With HSE06+D3(BJ)//r2SCAN+rVV10, we obtain for a lone yttrium adatom on otherwise adsorbate-free β-Si3N4(0001) (remark: the same calculation in r2SCAN+rVV10 missed its lab check on metal adatoms; the surface is metastable, as it has a lower form; one such structure, met by chance) an adsorption energy from the free atom, once it has entered or rearranged the surface of -7.980 eV.
With r2SCAN+rVV10, we obtain for an isolated Ti adatom at the B-type step (triangular microfacet) on Cu(111) (remark: this method missed its lab check on metal adatoms; one such structure, met by chance) an adsorption energy from the free atom, once it has entered or rearranged the surface of -4.252 eV.
With r2SCAN+rVV10, we obtain for a single Hf adatom at a B step (with a triangular microfacet) of Au(111) (remark: this method missed its lab check on metal adatoms; one such structure, met by chance) an adsorption energy from the free atom, once it has entered or rearranged the surface of -8.308 eV.
Calculations on a lone Rh ad-atom on Al(100) with r2SCAN+rVV10 (remark: this method missed its lab check on metal adatoms; one such structure, met by chance) yield an adsorption energy from the free atom, once it has entered or rearranged the surface of -7.396 eV.
With r2SCAN+rVV10, we obtain for a single Zr adatom at a B step (with a triangular microfacet) of Zn(0001) (remark: this method missed its lab check on metal adatoms; probably depends on the cell's size; one such structure, met by chance) an adsorption energy from the free atom, once it has entered or rearranged the surface of -5.486 eV.
With r2SCAN+rVV10, we obtain for a single Nb adatom at an A step (with a square microfacet) of Ag(111) (remark: this method missed its lab check on metal adatoms; one such structure, met by chance) an adsorption energy from the free atom, once it has entered or rearranged the surface of -4.014 eV.
Calculations on an isolated W adatom on 2 ML of pseudomorphic Cu on Rh(111) with PBEsol (remark: the same calculation in r2SCAN+rVV10 missed its lab check on metal adatoms; a lower site may have been missed; functionals disagree on its spin; the added element's arrangement is assumed; one such structure, met by chance) yield an adsorption energy from the free atom, once it has entered or rearranged the surface of -6.165 eV.
With PBEsol, we obtain for a single Co adatom at a B step (with a triangular microfacet) of Pd(111) (remark: the same calculation in r2SCAN+rVV10 missed its lab check on metal adatoms; the program warned about an electronic state; one such structure, met by chance) an adsorption energy from the free atom, once it has entered or rearranged the surface of -5.140 eV.
Calculations on a single Os adatom on bare InP(110) with r2SCAN+rVV10 (remark: this method missed its lab check on metal adatoms; a lower site may have been missed; one such structure, met by chance) yield an adsorption energy from the free atom, once it has entered or rearranged the surface of -5.180 eV.